DFT results

With HSE06, we obtain for an interstitial W atom in 4H-SiC (4H polytype, charge state +1, S = 1/2, approximately C_3v symmetry) a net spin on all the C atoms of 0.29 electrons, a net spin on all the Si atoms of 0.18 electrons and a net spin on all the W atoms of 0.53 electrons.